Simulation summary

Compound & System & Functional & Remark & Pull-back force on SiCl$_2$ at 6.83 fs [eV/Å] & Pull-back force on SiCl$_2$ at 13.76 fs [eV/Å] & Pull-back force on SiCl$_2$ at 20.9 fs [eV/Å] & Pull-back force on SiCl$_2$ at 29.68 fs [eV/Å] & Pull-back force on SiCl$_2$ at 37.76 fs [eV/Å] & Pull-back force on SiCl$_2$ at 47.78 fs [eV/Å] \\
\hline
free-OH-terminated a-SiO$_2$, reconstructed, then dosed with HCl at 4.1 nm⁻² & recoil ejection of SiCl2 from the surface, single 32.21 eV recoil event, entire SiCl$_2$ fragment knocked perpendicularly away from the surface, initially held by 2 Si–O bonds with its Si atom 1.29 Å lower than the highest atom, lateral cell area 1.45 nm², 0 K & r2SCAN molecular dynamics & a learned potential made the glass & 8.37 & 9.01 & 8.31 & 3.99 & 2.86 & 2.06 \\